Simulation summary

[B2GP-PLYP-D3(BJ)//ωB97X-D3(BJ)] gas-phase dissociative ionization e⁻ + Si(OH)(OtBu)3 → Si(OtBu)3⁺ + OH + 2 e⁻ (remark: not checked against measurements): thermochemical threshold energy at 0 K = 11.10 eV
[r²SCAN-D4//ωB97X-D3(BJ)] gas-phase electron-impact dissociative ionization e + ClNO2 → NO2⁺ + Cl + 2e (remark: not checked against measurements): thermochemical threshold energy at 0 K = 11.23 eV
[ωB97M-V//ωB97X-D3(BJ)] the gas-phase dissociative ionization e⁻ + PbCl2 → PbCl + Cl⁺ + 2 e⁻ (remark: not checked against measurements): thermochemical threshold energy at 0 K = 16.35 eV
[PBE0-D3(BJ)//ωB97X-D3(BJ)] gas-phase dissociative electron attachment e⁻ + ZrMeF3 → ZrMeF2⁻ + F (remark: not checked against measurements): thermochemical threshold energy at 0 K = 6.02 eV
[r²SCAN-D4//ωB97X-D3(BJ)] dissociative (e,2e) reaction of gas-phase CdI leading to I⁺ and atomic Cd (remark: not checked against measurements): thermochemical threshold energy at 0 K = 11.58 eV
[CCSD(T)//ωB97X-D3(BJ)] the gas-phase ion-pair formation e⁻ + HfOCl → HfCl⁺ + O⁻ + e⁻ (remark: not checked against measurements): thermochemical threshold energy at 0 K = 13.13 eV
[PBE0-D3(BJ)//ωB97X-D3(BJ)] gas-phase DEA reaction Zr(O)H2 + e⁻ → Zr(O)H + H⁻ (remark: not checked against measurements): thermochemical threshold energy at 0 K = 2.25 eV
[ωB97M-V//ωB97X-D3(BJ)] OH⁻ + Zr DEA channel of gaseous Zr(OH) (remark: not checked against measurements; an atom's spin-orbit lowering may be too small): thermochemical threshold energy at 0 K = 3.48 eV
[ωB97M-V//ωB97X-D3(BJ)] gas-phase dissociative electron attachment e⁻ + YCl2(NHMe) → YCl(NHMe)⁻ + Cl (remark: not checked against measurements): thermochemical threshold energy at 0 K = 4.36 eV
[B2GP-PLYP-D3(BJ)//ωB97X-D3(BJ)] dissociative (e,2e) reaction of gas-phase IrI leading to I⁺ and atomic Ir (remark: not checked against measurements; includes a large, rough spin-orbit shift): thermochemical threshold energy at 0 K = 12.88 eV
[PBE0-D3(BJ)//ωB97X-D3(BJ)] gas-phase ion-pair formation e⁻ + SiF(NMe2)3 → SiF(NMe2)2⁺ + NMe2⁻ + e⁻ (remark: not checked against measurements): thermochemical threshold energy at 0 K = 9.65 eV
[B2GP-PLYP-D3(BJ)//ωB97X-D3(BJ)] gas-phase DEA reaction CClI + e⁻ → CCl + I⁻ (remark: not checked against measurements): thermochemical threshold energy at 0 K = -1.03 eV